Simulation summary

At the DFT (PBEsol) level, strontium palladium oxide (SrPdO3) (space group C2/m) shows a S-wave velocity of the polycrystalline material of 2.435 km s⁻¹ and a Debye temperature derived from elastic moduli of 342.3 K.

According to DFT (PBEsol), LaPdMnGe2 (space group I-4m2) has a S-wave velocity of the polycrystalline material of 2.540 km s⁻¹ and a Debye temperature derived from elastic moduli of 318.0 K.

According to DFT (PBEsol), Ga6AlP5As2 (space group R3m) has a S-wave velocity of the polycrystalline material of 3.389 km s⁻¹ and a Debye temperature derived from elastic moduli of 406.9 K.

At the DFT (PBEsol) level, gallium tantalum oxide (GaTaO4) (space group Cmmm) shows a S-wave velocity of the polycrystalline material of 3.546 km s⁻¹ and a Debye temperature derived from elastic moduli of 532.0 K.

At the CAM-B3LYP level, LiCuAl2SeTe3 (space group P1) shows a S-wave velocity of the polycrystalline material of 2.312 km s⁻¹ and a Debye temperature derived from elastic moduli of 254.5 K.

At the r2SCAN meta-GGA level, the Sc-Co-In-Ga compound Sc6Co3InGa2 (space group Cmmm) (remark: doubtful) shows a S-wave velocity of the polycrystalline material of 3.261 km s⁻¹ and a Debye temperature derived from elastic moduli of 411.2 K.

At the SevenNet-l3i5 (machine-learned potential) level, the Cr-Pt-Ni-Pd compound Cr2Pt4NiPd (space group I4/mmm) shows a S-wave velocity of the polycrystalline material of 2.401 km s⁻¹ and a Debye temperature derived from elastic moduli of 329.3 K.

At the PET-OMAD-S (machine-learned potential) level, K4PdPtS4 (space group Cm) shows a S-wave velocity of the polycrystalline material of 1.913 km s⁻¹ and a Debye temperature derived from elastic moduli of 219.9 K.

According to HISS, YInGaAlN4 (space group Pm) has a S-wave velocity of the polycrystalline material of 3.410 km s⁻¹ and a Debye temperature derived from elastic moduli of 480.7 K.

At the DFT (PBEsol) level, barium nickel bismuth oxide (BaNiBiO6) (space group P312) shows a S-wave velocity of the polycrystalline material of 1.911 km s⁻¹ and a Debye temperature derived from elastic moduli of 259.6 K.

According to DFT (PBEsol), Ni2Pd7 (space group Fmmm) has a S-wave velocity of the polycrystalline material of 2.447 km s⁻¹ and a Debye temperature derived from elastic moduli of 341.8 K.

According to PET-OMat-S (machine-learned potential), Sr9PN5 (space group Cm) has a S-wave velocity of the polycrystalline material of 2.079 km s⁻¹ and a Debye temperature derived from elastic moduli of 239.8 K.

According to HSE06 hybrid DFT, the Ta-Mo-Au-Pt compound TaMoAuPt (space group Pmmm) has a S-wave velocity of the polycrystalline material of 2.457 km s⁻¹ and a Debye temperature derived from elastic moduli of 325.2 K.

According to PET-OMat-S (machine-learned potential), Pb6Se3S2 (space group C2/m) has a S-wave velocity of the polycrystalline material of 1.404 km s⁻¹ and a Debye temperature derived from elastic moduli of 150.4 K.

At the HSE06 hybrid DFT level, the Ti-Cu-Ga-Al compound TiCuGaAl (space group Pmmm) shows a S-wave velocity of the polycrystalline material of 3.603 km s⁻¹ and a Debye temperature derived from elastic moduli of 488.1 K.

According to r2SCAN meta-GGA, tantalum niobium arsenide (TaNbAs2) (space group Pc) has a S-wave velocity of the polycrystalline material of 3.159 km s⁻¹ and a Debye temperature derived from elastic moduli of 403.0 K.

At the r2SCAN meta-GGA level, rock-salt BaO (space group Fm-3m) shows a S-wave velocity of the polycrystalline material of 2.500 km s⁻¹ and a Debye temperature derived from elastic moduli of 299.6 K. Measurements on it find a transverse speed of sound of 2.43 km/s (rock salt, 298 K, adiabatic, Hill average of single-crystal constants, ultrasonic pulse) and a Debye temperature of 291.6 K (rock salt, 298 K, from elastic constants, Hill average of single-crystal constants).

According to DFT (PBEsol), Ba4SbBr5 (space group Immm) has a S-wave velocity of the polycrystalline material of 1.550 km s⁻¹ and a Debye temperature derived from elastic moduli of 150.0 K.

According to PET-MAD-S 1.6+D3(BJ) (machine-learned potential), Hg2At3Br (space group Cm) has a S-wave velocity of the polycrystalline material of 0.763 km s⁻¹ and a Debye temperature derived from elastic moduli of 73.78 K.

At the DFT (PBEsol) level, titanium molybdenum vanadium nitride (Ti2MoVN4) (space group P3m1) shows a S-wave velocity of the polycrystalline material of 5.579 km s⁻¹ and a Debye temperature derived from elastic moduli of 873.9 K.

According to MACE-MPA-0 (machine-learned potential), the K-Rb-Li-Bi compound KRb3Li2Bi2 (space group Pm) has a S-wave velocity of the polycrystalline material of 1.414 km s⁻¹ and a Debye temperature derived from elastic moduli of 135.7 K.

According to DFT (PBEsol), CdSbO2Cl (space group P21/m) has a S-wave velocity of the polycrystalline material of 1.850 km s⁻¹ and a Debye temperature derived from elastic moduli of 237.3 K.

According to DFT (PBEsol), Mg2CdZnSe3S (space group Cm) has a S-wave velocity of the polycrystalline material of 2.095 km s⁻¹, a Debye temperature derived from elastic moduli of 240.8 K and a harmonic average of the effective mass of holes over crystal directions of 0.370 m₀.

According to PET-OMAD-S (machine-learned potential), Ag4TiGeS6 (space group P1) has a S-wave velocity of the polycrystalline material of 1.624 km s⁻¹ and a Debye temperature derived from elastic moduli of 196.8 K.